Calculated properties

We ran r2SCAN+rVV10 on rhombohedral Rb2Ba(SeO3)2 (R-3m) and found that its electron mass (in the ab plane) is 2.4 m_e and its electron mass (along c) is 1.3 m_e.